DFT results

methylated amorphous SiO2 (a model of SiOCH), with 2.8 Si-CH3 and 1.4 OH per nm², inhibitor layer of HCOOH (bound by HCOOH + OH* → CHO2* + H2O), 1.45 nm² cell, 0.7 molecules per nm²
functional: r2SCAN+rVV10
remark: one patch of a glass that a learned potential made; the slab may have a lower form
fraction of the surface covered by the molecules' van der Waals spheres: 0.10
diameter of the widest opening: 12.4 Å
mean height of the molecules' top atoms above the surface: 1.1 Å

bare ruthenium(0001), inhibitor layer of benzoic acid (bound by PhCOOH → C7H5O2* + ½ H2), 1.57 nm² cell, 0.6 molecules per nm²
functional: r2SCAN+rVV10
fraction of the surface covered by the molecules' van der Waals spheres: 0.28
diameter of the widest opening: 8.1 Å
mean height of the molecules' top atoms above the surface: 2.6 Å

a-HfO2 slab with 6.7 surface OH per nm², inhibitor layer of bis(dimethylamino)dimethylsilane (bound by SiMe2(NMe2)2 + H* → SiC4H12N* + C2H7N), 1.19 nm² cell, 0.8 molecules per nm²
functional: r2SCAN+rVV10
remark: one patch of a glass that a learned potential made; sensitive to the site
fraction of the surface covered by the molecules' van der Waals spheres: 0.31
diameter of the widest opening: 8.4 Å
mean height of the molecules' top atoms above the surface: 4.5 Å

a-Si3N4 with an areal density of 4.3 per nm² for NH2 and 4.3 per nm² for NH, inhibitor layer of (3-aminopropyl)triethoxysilane (bound by APTES → SiC9H22NO3* + H*, opening a bond of the surface), 1.16 nm² cell, 0.9 molecules per nm²
functional: r2SCAN+rVV10
remark: one patch of a glass that a learned potential made; sensitive to the site; the slab has a lower form; this layer may not form
fraction of the surface covered by the molecules' van der Waals spheres: 0.55
diameter of the widest opening: 5.6 Å
mean height of the molecules' top atoms above the surface: 7.1 Å